Computed values

## tetragonal BaO₃Ti in P4mm, Co replacing Ti
DD-RSH-CAM results
remark: the perfect host is probably unstable at 0 K; this charge state isn't settled
d_min(Co–O), q = +3: 1.75 Å
off-center distance of the Co dopant, charge state +3: 0.57 Å

## HfO2 in Pca21, Co on Hf's site
HSE06 results
d_min(Co–O), q = -3: 2.00 Å
off-center distance of the Co dopant, charge state -3: 0.74 Å

## YAG (Al₅O₁₂Y₃), Co replacing Y
DD-RSH-CAM results
d_min(Co–O), q = -1: 2.18 Å
off-center distance of the Co dopant, charge state -1: 0.37 Å